DFT (r2SCAN) gives vanadium substituting for scandium (site 3 of 3) in monoclinic Sc<sub>2</sub>O<sub>3</sub> (1 in every 12 substituted) (remark: doubtful: two programs disagree under PBEsol) a max. atomic spin moment m<sub>s</sub> of 1.808 μ_B. hybrid DFT (HSE06) gives Ru<sub>3</sub>Te<sub>8</sub> in No. 148 a calculated largest gap near E<sub>F</sub> of 0.203 eV and a calculated highest occupied to lowest unoccupied eigenvalue gap of 0.000 eV. hybrid DFT (HSE06) predicts that a two-dimensional crystal of HMnCl<sub>3</sub> in No. 2 (number of layers: 2) (remark: not the ground state) has a calculated energy band gap of 4.66 eV. hybrid DFT (HSE06) predicts that the V<sub>Cu</sub>[0] defect in KCu<sub>4</sub>S<sub>3</sub> in No. 123 (32-atom supercell) has a D(E) averaged from about 0.4 eV below to about 0.4 eV above E<sub>F</sub> of 0.399 states/eV per atom. hybrid DFT (HSE06) gives MgZn<sub>5</sub>STe<sub>3</sub>Se<sub>2</sub> in No. 6 a mean Se–neighbor distance (4 nearest neighbors) of 2.516 Å and a mean Te–neighbor distance (4 nearest neighbors) of 2.647 Å. HISS predicts that D019 Ti3Sn in P63/mmc has a D(E) averaged from about 0.4 eV below to about 0.4 eV above E<sub>F</sub> of 0.731 states/eV per atom. Stillinger-Weber (force field) gives Cd<sub>2</sub>Hg<sub>4</sub>Se<sub>3</sub>S<sub>3</sub> in No. 1 an arithmetic mean of the Voigt and Reuss shear moduli of 25.56 GPa, a Hill Young's modulus E<sub>H</sub> of 67.00 GPa, a frequency of the highest optical mode at Γ in the computed cell of 347.8 cm-1, a CdHg<sub>2</sub>Se<sub>3</sub>–CdHg<sub>2</sub>S<sub>3</sub> mixing energy (Cc endmembers as reference) of 1.841 meV atom⁻¹, a polycrystalline Poisson's ratio ν (Hill average) of 0.311 and an aggregate compressional wave velocity V<sub>P</sub> of 3.616 km s⁻¹. DFT (PBEsol) predicts that Ir<sub>3</sub>Co<sub>4</sub>(11-20) surface in No. 166 (3.9 Å thick) has a D(E) averaged from about 0.2 eV below to about 0.2 eV above E<sub>F</sub> of 1.519 states/eV per atom, a spin polarisation in the vicinity of the Fermi level of -34.83 % and a max. atomic spin moment m<sub>s</sub> of 1.913 μ_B. r²SCAN+D3(BJ)-ATM gives a neutral F interstitial in Cs2OsO2F4 in C2/m (36-atom cell) (remark: doubtful: differences from other cells or methods may come from unequal k-meshes, smearings or other settings) a max. atomic spin moment m<sub>s</sub> of 0.222 μ_B. DFT (PBEsol) gives LiFeHf<sub>2</sub>O<sub>6</sub> in No. 146 (remark: doubtful: two programs disagree under PBEsol) a formation enthalpy of -2.65 eV per atom. DFT (PBEsol) gives a film, in (101) orientation, of LaY<sub>2</sub>Sc<sub>2</sub> (about 12 Å thick, orientation given in the ordered crystal's axes, with lutetium in place of the outermost scandium) a D(E) averaged from about 0.2 eV below to about 0.2 eV above E<sub>F</sub> of 1.619 states/eV per atom. DFT (PBEsol) predicts that HfTa<sub>5</sub>N<sub>6</sub> in No. 164 has a D(E) averaged from about 0.4 eV below to about 0.4 eV above E<sub>F</sub> of 0.304 states/eV per atom. TM gives a neutral Pd vacancy (site 5 of 5) in Sc3Pd12Sn in P4/mmm (32-atom cell, from the pure elements) (remark: doubtful: it includes the strain energy of another functional's geometry) an E<sub>f</sub> of 1.81 eV. hybrid DFT (HSE06) predicts that V<sub>2</sub>Pd<sub>5</sub>(001) surface in No. 15 (7.0 Å thick) (remark: doubtful: it includes the strain energy of another functional's geometry) has a specific surface energy of 1.63 J m-2. DFT (r2SCAN) gives a neutral B interstitial in Ta3Cr in P4/mmm (32-atom cell, Cr-rich) an E<sub>f</sub> of -0.31 eV. DFT (r2SCAN) predicts that NaCrSe<sub>2</sub>(11-20) surface in No. 160 (7.4 Å thick) has an electron affinity (EA) of 4.17 eV. DFT (r2SCAN) gives the V<sub>La</sub>[0] defect (site 1 of 2) in La<sub>8</sub>Ge<sub>5</sub>As in No. 82 (28-atom supercell) a D(E) averaged from about 0.4 eV below to about 0.4 eV above E<sub>F</sub> of 0.508 states/eV per atom. hybrid DFT (HSE06) gives Ti<sub>16</sub>Cu<sub>2</sub>Ag<sub>9</sub> in No. 12 (short dopant–dopant distance) a D(E) averaged from about 0.4 eV below to about 0.4 eV above E<sub>F</sub> of 0.497 states/eV per atom. r²SCAN+SOC predicts that Fr<sub>3</sub>Cu<sub>2</sub>AgSb<sub>2</sub> in No. 12 has an average volume per atom of 37.5 Å³ per atom. r²SCAN+rVV10 predicts that the As<sub>Sn</sub> defect in Sr<sub>2</sub>SnO<sub>4</sub> in No. 138 (1 in every 4 substituted) (remark: doubtful) has a net μ<sub>spin</sub> per cell of 0.111 μ_B and a max. atomic spin moment m<sub>s</sub> of 0.023 μ_B. DFT (PBEsol) gives MgHfZrZn(110) surface in No. 99 (4.4 Å thick) an electron work function of 3.71 eV. DFT (LDA) gives InSb<sub>2</sub>Se(010) surface in No. 2 (20.9 Å thick) (remark: doubtful: it includes the strain energy of another functional's geometry) a specific surface energy of 0.11 J m-2. SevenNet-0 (machine-learned potential) predicts that the Al<sub>i</sub>[0] defect in Al<sub>7</sub>P<sub>2</sub>As<sub>3</sub>Sb<sub>2</sub> in No. 160 (56-site supercell, all Δμ = 0 relative to the elemental phases) has an E<sub>f</sub> of 1.62 eV. vdW-DF gives a film, in (001) orientation, of CsHg<sub>2</sub>GaSe<sub>4</sub> (about 9 Å thick, orientation given in the ordered crystal's axes, with zinc in place of the outermost mercury) an ionisation energy of 5.49 eV.